DFT results

r2SCAN+rVV10 gives the band of the bend of OH bonded to Si (mixed with the Si-O stretch of OH bonded to Si; motion of the slab's own bonds; the highest in wavenumber of 3 such; 2 modes per cell) at the reacting site before the step O-H* + O-Si(nPr)Cl2* → (O)2Si(nPr)Cl* + HCl (earlier: Si(nPr)Cl3 binds at O-H and loses Cl as HCl) on amorphous SiO2 surface with 4.1 OH groups per nm² (1.5 nm² per periodic cell) (remark: not checked against measurements; one small patch, and a learned potential made the glass) an IR intensity per cell with the field normal to the surface of 32 km/mol.